Computed values

Q: What does LAK on r2SCAN geometries give for an In atom (bonded to 6 O; 3.35 Å from the defect) at an O vacancy holding one H (charge -1; as H on metal; the missing O was bonded to 2 Ga and 1 Zn; nearest metals Ga at 1.9 Å, Zn at 2.5 Å, Ga at 2.9 Å, Ga at 3.1 Å and In at 3.6 Å) in InGaZnO4 in the amorphous phase (remark: such values missed their lab check, which had only other elements; a learned potential made the glass; metals trap two of the electrons, and in HSE06 such forms are almost never as stable as charge +1; includes a lasting rearrangement of the glass)?
A: The nuclear quadrupole interaction constant C_Q(¹¹⁵In) is 209 MHz.